{"formula": "CdZnS2", "sg": "No. 115", "case": "+1% biaxial strain in the (110) plane, other dimensions held", "xc": "PBE", "remark": "doubtful", "mean electronic relative permittivity": 6.164, "long-wavelength refractive index (mean over directions)": 2.483}
{"formula": "NaCl-type magnesium selenide", "experiment": "electronic permittivity = 5.9 (rock salt), refractive index = 2.48 (halite type, at 589 nm)", "xc": "PBE", "mean electronic relative permittivity": 6.618, "long-wavelength refractive index (mean over directions)": 2.572, "birefringence (extraordinary less ordinary index)": 0.000}
{"formula": "rock-salt NaBr", "sg": "Fm-3m", "experiment": "electronic permittivity = 2.6 (rocksalt, long-wavelength electronic), refractive index = 1.6412 (B1, at 589 nm)", "xc": "PBEsol", "mean electronic relative permittivity": 2.939, "long-wavelength refractive index (mean over directions)": 1.714, "birefringence (extraordinary less ordinary index)": 0.000}
{"formula": "Y2GaInN4", "sg": "No. 160", "case": "on the lattice of Y2ScInN4", "xc": "PBEsol", "remark": "doubtful", "mean electronic relative permittivity": 10.52, "long-wavelength refractive index (mean over directions)": 3.244}
{"formula": "Al4PAs2Sb", "sg": "No. 25", "xc": "PBEsol", "remark": "doubtful", "mean electronic relative permittivity": 10.12, "long-wavelength refractive index (mean over directions)": 3.180}
{"formula": "Sc4YAlN6", "sg": "C2", "xc": "PBE", "remark": "doubtful", "mean electronic relative permittivity": 10.53}
{"formula": "Ti2CO2", "sg": "No. 119", "case": "on the lattice of Ge2CO2", "xc": "PBE+D3(BJ)", "remark": "doubtful", "mean electronic relative permittivity": 8.054, "long-wavelength refractive index (mean over directions)": 2.838}
{"formula": "pyrite-type MgTe2", "sg": "Pa-3", "case": "+3% biaxial strain in the (111) plane, other dimensions held", "xc": "PBEsol", "remark": "doubtful", "mean electronic relative permittivity": 10.55, "long-wavelength refractive index (mean over directions)": 3.248}